DFT (r2SCAN) run on gallium arsenide (GaAs), C–vacancy defect pair (C(As)–V(As)), charge 0 (remark: such values missed their lab check; one k-point can split like atoms by about 0.3 eV) finished: initial-state As 3d core-level shift ΔEB with respect to the perfect crystal for the atom at 5.9 Å from the defect centre = -0.08 eV